First-principles data

With DFT (PBEsol), we obtain for quartz (O2Si) [P3221, trigonal] (uniaxially strained by -1% along [0001]) a strain energy of 0.503 meV per atom and a uniaxial stress (tension positive) of -0.912 GPa.